methylated amorphous SiO2 (a model of SiOCH), with 2.8 Si-CH3 and 1.4 OH per nm², reaction O-H* + AsH3 → O-AsH2* + H2, 1.45 nm² cell; optB88-vdW//r2SCAN+rVV10 (remark: r2SCAN+rVV10 missed its lab check on barriers; one patch of a glass that a learned potential made; the slab may have a lower form); ΔE‡ (from the adsorbed state): 2.56 eV; ΔE‡ relative to the separated reactants: 2.10 eV
otherwise hydrogen-covered silicon (001)-(2×1) surface, reaction Si2H5* + H* → SiH2* + SiH4(g) (elimination from an adsorbed fragment; the group's SiH3 leaves with the other site's H, and its Si atom bonds to that site) at the two atoms of one dimer (Si-Si2H5 and Si-H), 2.36 nm² cell; RPBE//r2SCAN+rVV10 (remark: not checked against measurements); reaction barrier: 2.55 eV; reverse activation energy from the adsorbed products: 1.31 eV